We ran HISS on the (110) surface of Ti2Nb2CN3 [P4/mmm] (8.6 Å film) and found that its vacuum work function is 2.96 eV.
We ran PET-OMat-S (machine-learned potential) on the point defect Sn_Pd^0 in NiPd2Sc3Sn3 [P-62m, hexagonal] (27-atom cell, from the pure elements) and found that its formation enthalpy is 2.05 eV.
We ran r2SCAN on Pb substituting for Ga (site 2 of 4) in In2Ga4P5As [P3m1] (1 in 16) (remark: doubtful: the moment doesn't fit the electron count, so bands are partly filled on this k-mesh) and found that its net spin magnetic moment per cell is 0.602 μ_B and its highest spin magnetic moment among all atomic sites is 0.072 μ_B.
We ran PBEsol on Au5Pt (010) [Cmmm, orthorhombic] (17.9 Å film) (remark: doubtful: the k-mesh, or the interpolation on it, may be too coarse) and found that its DOS near E_F (about ±0.2 eV) is 0.322 states/eV per atom.
When Au3MgPd3 (10-10) [P63/m, hexagonal] (12.8 Å film) is calculated with vdW-DF3-opt2 (remark: doubtful: it includes the strain energy of another functional's geometry), the surface energy σ is 1.49 J m⁻².
We ran AM05 on Cl substituting for Se in chalcopyrite CuInSe2 [I-42d] (1 in 16) (remark: doubtful: it includes the strain energy of another functional's geometry) and found that its substitution energy is 0.75 eV.
When Ga2Ni8Sb (001) [C2/m, monoclinic] (5.5 Å film) is calculated with r2SCAN, the avg. NN distance r_NN is 2.416 angstrom, the vertical distance between the film's topmost and bottommost nuclei is 4.651 angstrom and the separation of the closest pair of atoms is 2.386 angstrom.
When La3Sn3Y2 [P63/mcm, hexagonal] is calculated with SCAN+rVV10, the DOS near E_F (about ±0.4 eV) is 0.871 states/eV per atom.
We ran r2SCAN on AsCTi2 [R-3m, rhombohedral] and found that its unit-cell parameter a is 3.239 angstrom and its c lattice constant is 17.69 angstrom.
When Co4Ge3SiV2 [Amm2, orthorhombic] is calculated with PBEsol+DMFT, the largest persistent d-electron local moment in the paramagnet is 2.069 μ_B and the instantaneous d-shell moment (maximum over sites) is 2.692 μ_B.
We ran PBEsol on As2Ga2InSb [Imm2, orthorhombic] and found that its bulk elastic modulus is 59 GPa.
When Mn substituting for Cu (next to 4 Ag and 8 Al) in AgCu3Al12 [Fmmm] (1 in 6) is calculated with r2SCAN, the unit-cell parameter a is 5.583 angstrom, the lattice parameter b is 5.598 angstrom, the c lattice constant is 30.91 angstrom, the average nearest-neighbor distance at the 12-coordinate dopant site is 2.758 angstrom and the relative change in volume per atom is 0.525 %.